Q: What does PBE+U give for Cr<sub>6</sub>Na<sub>3</sub>O<sub>13</sub> (space group C2/m)?
A: The maximum site-projected spin moment is 2.750 Bohr magnetons.